Calculated properties

tetragonal F$_{2}$Mg, Ag interstitial ($\mathrm{Ag_{i}}$)
functional: DFT-r2SCAN
remark: the guest may have taken a host atom's site
silver Bader net charge at a total defect charge of +2: 1.26 e
silver Bader net charge at a total defect charge of +1: 0.74 e
silver Bader net charge at a total defect charge of -1: -0.65 e

FeSi-type RuSi, Ag interstitial ($\mathrm{Ag_{i}}$)
functional: DFT-r2SCAN
remark: the guest may have taken a host atom's site
silver Bader net charge at a total defect charge of +1: -0.28 e